DFT results

formula	space group	case	theory	a_iso(¹⁷O) [MHz]	A_dip(¹⁷O) (A∥ = A_iso + 2A_dip) [MHz]	N↑ − N↓ in the atom's Voronoi cell [electrons]
monoclinic hafnium oxide	#14	complex of a Ti-on-Hf substitution and the O self-interstitial (Ti_Hf–Oᵢ), charge +1, spin 1/2, about C1 symmetry, nucleus: O with 2 Hf at 2.05 to 2.07 Å and 1 Ti at 2.08 Å, 3.19 Å from the atom with the most spin	DD-PBE0 on HSE06 geometries	-3.75	-2.59	0.014